| Crystal | Space group | Method | Result |
|---|---|---|---|
| SrCaAu2Zn | Imm2 | hybrid DFT (HSE06) | D(E) averaged from about 0.2 eV below to about 0.2 eV above E$_{F}$ 0.370 states/eV per atom |
| Li$_{2}$MgZnAs$_{2}$ (lithium magnesium zinc arsenide) | P-4m2 | DFT (LDA) | V/N 17.5 Å³/atom |